MS2 gives the (11-20) hexagonal ordered NiP<sub>0.5</sub>As<sub>0.5</sub> surface (P-6m2, No. 187) (film 7.0 angstroms in thickness) a calculated bandgap energy of 0.00 eV. rSCAN gives a Se-on-N substitution (Se<sub>N</sub>) (site 2 of 2) in monoclinic Hf<sub>5</sub>C<sub>2</sub>N<sub>3</sub> (C2/m, No. 12) (on 1 of 9 sublattice sites) (remark: doubtful: it includes the strain energy of another functional's geometry) a substitution energy of 4.07 eV.